First-principles data

When PdNiSn$_2$ [P4mm] (under biaxial strain of +4.5% in the (001) plane) is calculated with r2SCAN meta-GGA, the strain normal to the (001) plane is -2.107 %. We ran HSE06 hybrid DFT on ordered Cs$_{0.5}$Na$_{0.5}$Br [P4/nmm] (under biaxial strain of +1.5% in the (001) plane) and found that its strain normal to the (001) plane is -0.545 %.